Crystal & Symmetry & System & Theory & Remark & DOS near E$_F$ (about ±0.4 eV) [states/eV per atom] \\
\hline
Ca2RhPt3Si4 & C222 & - & r²SCAN & - & 0.366 \\
LaAu$_2$AgAl$_2$ & P-3m1, No. 164 & neutral Ag monovacancy (V$_{Ag}$), 24-atom cell & r²SCAN & - & 0.482 \\
Cu$_4$Al & P2$_1$3, No. 198 & Al-site Pb (Pb$_{Al}$), 12.5% Pb & DFT-LDA & - & 0.245 \\
Ca$_3$Mg$_4$La & P4/mmm, No. 123 & neutral Ca interstitial (Ca$_{i}$), 32-atom cell & optB88-vdW & - & 0.829 \\
Nb$_3$Te$_4$ & P6$_3$/m, No. 176 & Te-site Cl (Cl$_{Te}$) (6-fold site), 1 in 16 & r²SCAN+D3(BJ) & - & 0.366 \\
Ca$_4$Mg$_3$ & R-3, No. 148 & neutral Ca monovacancy (V$_{Ca}$) (next to 2 Ca and 6 Mg), 28-atom cell & r²SCAN & - & 0.851 \\
Hf3Zr4N7 & R3 & - & r²SCAN & - & 0.323 \\
La4PdSn3 & Pmm2 & neutral Sn vacancy (site 3 of 3), 32-atom cell & GGA-PBEsol & - & 0.980 \\
Ni8InSn2 & Immm & neutral In-on-Sn antisite, 33-atom cell & HSE & - & 0.550 \\
InGa$_4$P$_3$NSb & Cm, No. 8 & - & optPBE-vdW & doubtful & 0.045 \\
Mg$_6$ZnGa & I4/mmm, No. 139 & Ga-site Li (Li$_{Ga}$), 1 in 5 & r²SCAN-L & - & 0.372 \\
YSc$_2$Pt$_9$ & P4/mmm, No. 123 & Sc-site W (W$_{Sc}$), 1 in 4 & GGA-PBEsol & - & 0.490 \\